Computed values

## cubic NiTl2OsO6 in Fm-3m, neutral v(Ni) center, 40-atom cell, μ_i = μ_i(pure element)
SOGGA results
remark: not the ground state; doubtful: it includes the strain energy of another functional's geometry
defect formation energy: 0.66 eV

## orthorhombic Rb2AsP2 in Fmmm, neutral As(P) center, 50-atom cell, μ_i = μ_i(pure element)
r2SCAN+D3(BJ) results
defect formation energy: 0.06 eV

## triclinic BiSb5SeTe8 in P1, neutral v(Te) center (site 8 of 8), 30-atom cell, μ_i = μ_i(pure element)
PET-OMat-S+D3(BJ) (machine-learned potential) results
defect formation energy: 1.84 eV

## La3ZnO in Imma, neutral La-on-Zn antisite, 30-atom cell, from the pure elements
DFT-HSE06 results
remark: doubtful: it includes the strain energy of another functional's geometry
defect formation energy: 1.30 eV

## monoclinic Ba5Sr2Ca5 in C2/m, neutral Ca(Ba) center (next to 2 Ba, 8 Ca and 4 Sr), 36-atom cell, μ_i = μ_i(pure element)
DFT-r2SCAN results
defect formation energy: 0.14 eV

## SrAu2ZnSn in I-4m2, neutral Sn-on-Au antisite, 25-atom cell, from the pure elements
DFT-HSE06 results
remark: doubtful: it includes the strain energy of another functional's geometry
defect formation energy: 0.35 eV

## TiTe in P4/nmm, neutral N interstitial, 32-atom cell, Te-rich
DFT (LDA) results
remark: doubtful: it includes the strain energy of another functional's geometry
defect formation energy: -2.00 eV

## GeSi13 in R3, neutral Cu interstitial, 28-atom cell, Si-rich
PET-OMAD-S (machine-learned potential) results
defect formation energy: 1.53 eV

## ZrCu7Al5 in Cm, neutral Al vacancy (next to 4 Al, 6 Cu and 2 Zr), 26-atom cell, from the pure elements
DFT-PBEsol results
defect formation energy: 2.38 eV

## trigonal Hf2Sn3S10 in P-3m1, neutral v(Hf) center, 45-atom cell, μ_i = μ_i(pure element)
HSE06+D3(BJ) results
remark: doubtful: it includes the strain energy of another functional's geometry
defect formation energy: 7.82 eV

## Ga3Al4P3Sb4 in Cm, neutral Sb vacancy (site 1 of 4), 42-atom cell, from the pure elements
DFT-r2SCAN results
remark: doubtful: it includes the strain energy of another functional's geometry
defect formation energy: 3.26 eV

## Nb5Mo5Si6 in P1, neutral N interstitial, 32-atom cell, from the pure elements
r2SCAN+SOC results
remark: doubtful: it includes the strain energy of another functional's geometry
defect formation energy: 0.90 eV

## hexagonal Sc4C2SbTe in P-6m2, neutral v(Te) center, 32-atom cell, μ_i = μ_i(pure element)
DFT-PBEsol results
defect formation energy: 2.20 eV

## rhombohedral RbAlC2O6 in R-3, neutral v(Rb) center, 40-atom cell, μ_i = μ_i(pure element)
DFT-r2SCAN results
defect formation energy: 5.68 eV

## rhombohedral SiGe in R3, neutral v(Ge) center (site 1 of 4), 48-atom cell, Si-rich growth conditions
SevenNet-l3i5 (machine-learned potential) results
defect formation energy: 2.48 eV

## La2AuZnSi2 in P-6m2, neutral Au vacancy, 24-atom cell, from the pure elements
DFT-PBEsol results
defect formation energy: 2.13 eV